DFT results

At the r2SCAN+D3(BJ) level, CO2 [Pbcn] (at 6 GPa) shows a CBM effective mass of 0.93 m0.
At the DFT-PBEsol level, Ba2Y2S5 [Ima2, orthorhombic] shows a CBM effective mass of 0.45 m0.
At the DFT (LDA) level, MgPb3Se2Te2 [Cmmm, orthorhombic] (remark: doubtful: the gap is so narrow that the bands may be inverted) shows a CBM effective mass of 0.13 m0.
According to DFT (r2SCAN), BaP2O6 [C2/c, monoclinic] has a CBM effective mass of 0.54 m0.
According to BLYP, KCN [R3m] (at 10 GPa) has a CBM effective mass of 0.79 m0.
According to DFT (r2SCAN), Rb3TlNa2Li2Te4 [Fmm2, orthorhombic] (remark: doubtful) has a CBM effective mass of 0.56 m0.
Experiment gives unstrained ZnTe (F-43m) an electron mass of 0.12 m_e (weighted average over directions). According to MS-B86bl, ZnTe (applied [110]–[001] shear of +1.2%) has a CBM effective mass of 0.09 m0.
At the DFT-PBEsol level, CsS3I [R3m, rhombohedral] (remark: doubtful) shows a CBM effective mass of 1.49 m0.
According to rVV10, C18H10Br2N2 [P21/c] (remark: doubtful) has a CBM effective mass of 4.10 m0.
According to EV93, CH7P7Se4 [Pc] has a CBM effective mass of 2.02 m0.
According to hybrid DFT (HSE06), YLuH2O2S2 [Pm, monoclinic] (-1.2% equibiaxial strain in (001)) has a CBM effective mass of 1.24 m0.
At the DFT (r2SCAN) level, AgPbSeF [P4/nmm, tetragonal] (+2% equibiaxial strain in (001), other strain components zero) (remark: doubtful: two programs disagree under PBEsol) shows a CBM effective mass of 0.71 m0.
At the DFT (r2SCAN) level, InGa4N5 [Cm, monoclinic] (P = 3 GPa) shows a CBM effective mass of 0.14 m0.
According to hybrid DFT (HSE06), NaLiZnTe2 [P3m1, trigonal] (+3% equibiaxial strain in (0001)) has a CBM effective mass of 0.14 m0.
At the DFT (r2SCAN) level, Cu6V2S4TeSe3 [Cm, monoclinic] (+1% equibiaxial strain in (001)) (remark: doubtful) shows a CBM effective mass of 1.59 m0.
According to HLE16, In2Ga5P7 [R3m, rhombohedral] has a CBM effective mass of 0.14 m0.